GaAl7N8 (Cm), Pt dopant on a Ga site, chemically ordered alloy / hybrid DFT (HSE06) / r_min(Pt–N), charge state q = +2 1.97 Å / off-center displacement of Pt (charge state +2) 0.16 Å / r_min(Pt–N), charge state q = +1 2.01 Å / off-center displacement of Pt (charge state +1) 0.10 Å / r_min(Pt–N), charge state q = 0 2.08 Å / off-center displacement of Pt (charge state 0) 0.03 Å